Calculated properties

At the HSE level, Al on Ga's site next to Zn on Ga's site in wurtzite GaN [P63mc] (charge 0, spin 1/2, about C1 symmetry, nucleus: Ga with 4 N at 1.95 Å, 5.04 Å from the atom with the most spin) (remark: the sign means little, as η is near 1) shows a quadrupole coupling eQVzz/h of ⁶⁹Ga of 1.41 MHz and a field-gradient asymmetry η of 0.91.
According to HSE, a complex of a lithium interstitial and nitrogen replacing oxygen in monoclinic gallia (charge +1, spin 1/2, on the O site with 3 Ga at a mean 1.87 Å, about C1 symmetry, nucleus: Ga with 4 O at 1.82 to 1.88 Å, 3.41 Å from the atom with the most spin) has a quadrupole coupling eQVzz/h of ⁶⁹Ga of 17.8 MHz, a field-gradient asymmetry η of 0.70, a net spin on the atom (in its Voronoi cell) of -0.001 electrons and a net p spin on the atom (in its PAW sphere) of -0.001 electrons.